compound & case & method & remark & result \\
\hline
clean GaAs(001) with α-type c(4×4) reconstruction & reaction Ga(CH3)3(g) → Ga(CH3)2* + CH3* (dissociative adsorption; Ga(CH3)2 goes to the As atom and CH3 to the Ga atom) at the two atoms of one dimer (bare Ga and bare As), middle dimer in its block, cell area 1.28 nm² & r²SCAN+rVV10 & - & zero-point correction to the adsorption energy before reaction 0.04 eV; zero-point correction to the reaction energy (from the separated reactants to the product) 0.07 eV \\
clean mixed-dimer InP(001)-(2×4) surface & reaction Ga(CH3)3(g) → Ga(CH3)2* + CH3* (dissociative adsorption; Ga(CH3)2 goes to the P atom and CH3 to the In atom) at the two atoms of one dimer (bare In and bare P), cell cross-section 2.77 nm² parallel to the surface & r²SCAN+rVV10 & - & zero-point correction to the adsorption energy before reaction 0.02 eV; zero-point correction to the reaction energy (from the separated reactants to the product) 0.03 eV \\
bare monoclinic HfO2(001) & etch step Cl2(g) → Cl (on 1 Hf and 1 O) + Cl (on 2 Hf) (Cl2 breaking its Cl-Cl bond), 1.06 nm² cell & r²SCAN+rVV10 & the surface is metastable, as it has a lower form & zero-point correction to the adsorption energy before reaction 0.03 eV; zero-point correction to the reaction energy (from the separated reactants to the product) 0.03 eV \\
amorphous Al2O3 with 7.2 OH per nm² & reaction O-H* + HfCl4 → O-HfCl3* + HCl (first ligand exchange), 1.11 nm² cell & r²SCAN+rVV10 & one patch of a glass that a learned potential made; other bonds change too & zero-point correction to the adsorption energy before reaction 0.02 eV; zero-point correction to the reaction energy (from the separated reactants to the separated products) -0.15 eV \\
fluorine-terminated rutile SnO$_2$(110) at 9.3 F nm⁻² & ligand transfer F* + BCl3 → Cl* + BFCl2, which hands Cl to a top Sn atom (originally bonded to 5 O and 1 F), simulation cell with a 1.29 nm² cross-section parallel to the surface & r²SCAN+rVV10 & sensitive to the slab's thickness & zero-point correction to the adsorption energy before reaction 0.02 eV; zero-point correction to the reaction energy (from the separated reactants to the separated products) 0.02 eV \\
Si(100)-(2×1) slab fully H-capped at the dimers, one H per dimer atom & etch step (*Si)2(*SiH)SiH + HCl(g) → (*Si)(*SiH)SiHCl + *SiH (HCl breaking the Si-Si back bond), simulation cell with a 1.18 nm² cross-section parallel to the surface & r²SCAN+rVV10 & - & zero-point correction to the adsorption energy before reaction 0.03 eV; zero-point correction to the reaction energy (from the separated reactants to the product) 0.07 eV \\
Ge(100)-(2×1):SH,H with one SH and one H per dimer and the SH groups aligned along one side of the row & reaction S-H* + SiMe3(NMe2) → S-SiMe3* + HNMe2 (first ligand exchange), cell cross-section 1.28 nm² parallel to the surface & r²SCAN+rVV10 & - & zero-point correction to the adsorption energy before reaction 0.00 eV; zero-point correction to the reaction energy (from the separated reactants to the separated products) 0.12 eV \\
4H-SiC(0001) with bilayer steps and an adsorbed H layer & reaction SiH4(g) + H* → SiH3* + H2(g) (exchange with a surface group; the molecule's Si atom gives one of its own H atoms to the leaving group, and takes the surface's) at a surface C atom at a step's edge, cell cross-section 2.62 nm² parallel to the surface & r²SCAN+rVV10 & - & zero-point correction to the adsorption energy before reaction 0.03 eV; zero-point correction to the reaction energy (from the separated reactants to the separated products) -0.13 eV \\
bare beta-Ga$_2$O$_3$(010) & reaction MoO2Cl2 → MoO2Cl* + Cl* (dissociative adsorption), cell cross-section 1.37 nm² parallel to the surface & r²SCAN+rVV10 & - & zero-point correction to the adsorption energy before reaction 0.05 eV; zero-point correction to the reaction energy (from the separated reactants to the product) 0.04 eV \\
amorphous Si$_3$N$_4$ with NH$_2$ and NH surface densities of 4.3 and 4.3 nm⁻² & etch step (*N)2SiF2 + H2O(g) → (*N)SiF2(OH) + *NH (H2O breaking the Si-N back bond; once the site has reacted with 1 HF; the site also has a dative bond to *NH), at the Si that starts bonded to F at 1.64, F at 1.68, N at 1.86, N at 1.96 and N at 1.97 Å, whose 1.96 Å bond breaks, 1.16 nm² cell & r²SCAN+rVV10 & one patch of a glass that a learned potential made; one site of one small amorphous model; the surface is metastable, as it has a lower form & zero-point correction to the adsorption energy before reaction 0.08 eV \\
hydroxylated MgO(111) with 13.1 bridging OH per nm² & reaction O-H* + SiMe3(NMe2) → O-SiMe3* + HNMe2 (first ligand exchange), cell cross-section 0.91 nm² parallel to the surface & r²SCAN+rVV10 & - & zero-point correction to the adsorption energy before reaction 0.00 eV \\
H-precovered GaN(0001) & reaction Mg(C5H5)2(g) + H* → MgC5H5* + C5H6(g) (exchange with a surface group; the molecule's C atom bonds to the surface group's H atom, and the rest of the molecule stays on the surface) at a surface Ga atom, θ(H) = 3/4, in-plane cell area 1.05 nm² & r²SCAN+rVV10 & other bonds change too & zero-point correction to the adsorption energy before reaction 0.00 eV; zero-point correction to the reaction energy (from the separated reactants to the separated products) 0.04 eV \\
bare Ru(0001) facet & reaction MoO2Cl2 → MoO2Cl* + Cl* (dissociative adsorption), cell cross-section 1.01 nm² parallel to the surface & r²SCAN+rVV10 & - & zero-point correction to the adsorption energy before reaction 0.01 eV; zero-point correction to the reaction energy (from the separated reactants to the product) 0.01 eV \\
Si0.5Ge0.5(100)-(2×1), with one F on each dimer atom & etch step F2(g) → F (on a further Ge and a further Ge) + F (on its neighbour Si), with the surface's Ge-Ge parted (the first reaction of F2 near the Ge-Si back bond of (*Si)2GeF2; once the site has reacted with 1 F2), at a site where one Ge atom starts bonded to F at 1.72, F at 1.77, Si at 2.39, Si at 2.40 Å, 1.22 nm² cell & r²SCAN+rVV10 & one random arrangement of the alloy & zero-point correction to the adsorption energy before reaction 0.03 eV; zero-point correction to the reaction energy (from the separated reactants to the product) 0.04 eV \\
hydroxylated anatase TiO$_2$(001) carrying 4.7 singly coordinated OH per nm² & etch step *Ti + *OH + HBr(g) → *Ti-Br + H2O(g) (HBr turning OH into H2O), simulation cell with a 1.28 nm² cross-section parallel to the surface & r²SCAN+rVV10 & - & zero-point correction to the adsorption energy before reaction 0.05 eV; zero-point correction to the reaction energy (from the separated reactants to the separated products) 0.05 eV \\
bare Cu(111) facet & reaction RuCp2 → Ru(C5H5)* + C5H5* (dissociative adsorption), cell cross-section 0.88 nm² parallel to the surface & r²SCAN+rVV10 & - & zero-point correction to the adsorption energy before reaction -0.01 eV; zero-point correction to the reaction energy (from the separated reactants to the product) -0.10 eV \\
amorphous SiO$_2$ slab terminated with OH at an areal density of 4.1 nm⁻² & etch step (*O)2SiF2 + CHF3(g) → (*O)SiF3 + *OCHF2 (CHF3 breaking the Si-O back bond; once the site has reacted with 1 HF), Si center, neighbors before reaction F (1.57 Å), F (1.58 Å), O (1.60 Å) and O (1.61 Å), scission of the 1.61 Å bond, 1.45 nm² cell & r²SCAN+rVV10 & one patch of a glass that a learned potential made; one site of one small amorphous model; the surface is metastable, as it has a lower form & zero-point correction to the adsorption energy before reaction 0.02 eV; zero-point correction to the reaction energy (from the separated reactants to the product) 0.03 eV \\
bare AlN(10-10) & etch step *AlCl + HCl(g) → *AlCl-Cl + H (on 1 N) (HCl splitting its H-Cl bond; once the site has reacted with 1 HCl), 0.93 nm² cell & r²SCAN+rVV10 & - & zero-point correction to the adsorption energy before reaction 0.03 eV \\
CuCl$_2$(001) & ligand transfer Cl* + H(Me2amd) → Me2amd* + HCl (Me2amd = N,N'-dimethylacetamidinate), which hands Me2amd to a top Cu atom (originally bonded to 4 Cl), simulation cell with a 1.67 nm² cross-section parallel to the surface & r²SCAN+rVV10 & a lower magnetic state may exist; its electronic state is in doubt & zero-point correction to the adsorption energy before reaction -0.02 eV \\
hydroxylated wurtzite ZnO(10-10), with 3.0 terminal OH, 3.0 bridging OH and 3.0 H2O per nm² & reaction O-H* + ZrCl4 → O-ZrCl3* + HCl (first ligand exchange), cell cross-section 1.34 nm² parallel to the surface & r²SCAN+rVV10 & other bonds change too & zero-point correction to the adsorption energy before reaction 0.01 eV; zero-point correction to the reaction energy (from the separated reactants to the separated products) -0.08 eV \\